Calculated properties

* cubic PdRhSc₂ (Fm-3m, no. 225): DFT-PBEsol mean density of states in a window of roughly ±0.2 eV centred on E_F 0.556 states/eV per atom, mean magnitude of the group velocity on the Fermi surface 5.940 10⁵ m/s, direction-averaged Drude plasma frequency 5.744 eV, ρ_0λ averaged over transport directions 9.445 10⁻¹⁶ Ω m²